* cubic ZrTaAl4 [F-43m, cubic]: BEEF-vdW average volume per atom 16.7 Å^3/atom